CdCuInO$_{3}$ (P3m1), at 5 GPa / r²SCAN / change in volume: -3.612 %